First-principles data

We ran PBEsol ΔSCF on r2SCAN+rVV10 geometries on a surface Ir atom (bonded to 9 Ir, and to C of the adsorbate; 1.1 Å below the adsorbate-free surface's top heavy atom; one of 2 alike) beside intact adsorbed MgCp2 on Ir(111)-(2×2)-O (θ = 1/4, fcc sites) (coverage 0.98 per nm²) (remark: its lab check passed, but had no case like this; partly dissociated, with a bond stretched by over 18%) and found that its EB(Ir 4f7/2) (EF = 0, calibrated to one experimental line) is 60.39 eV and its iridium 4f7/2 core-electron binding energy shift (ΔCEBE) from the same level in the substrate is -0.41 eV.